{"formula": "wurtzite AlN", "sg": "P63mc, #186", "case": "Sc_Al-O_N, charge -1", "xc": "r2SCAN", "remark": "such values missed their lab check, which had only other elements", "initial-state Al 2p binding-energy shift from the perfect crystal (mean over 2 atoms 2.2 Å from the defect's centre) [eV]": -0.18, "initial-state Al 2p binding-energy shift from the perfect crystal (one atom 2.4 Å from the defect's centre) [eV]": -1.18, "initial-state Al 2p binding-energy shift from the perfect crystal (one atom 2.5 Å from the defect's centre) [eV]": -0.47, "initial-state Al 2p binding-energy shift from the perfect crystal (mean over 2 atoms 3.7 Å from the defect's centre) [eV]": -0.47}